Computed values

Task: estimate the r²SCAN result for PtY [Cmcm].
Answer: E_f -1.4 eV per atom
Experimentally, PtY (phase not stated) has a formation enthalpy of -208 kJ/mol, or -1.078 eV/atom (298 K, high temperature calorimetry).

Q: What does r²SCAN give for CaPtSi₃ [I4mm]?
A: The E_f is -0.7 eV per atom.

Q: What does r2SCAN+U give for CrO₄Sb [I4₁md]?
A: The E_f is -2.0 eV per atom.

Q: What does PBEsol give for Ca₄Cu₃H₁₂ [Im-3m]?
A: The E_f is -0.4 eV per atom.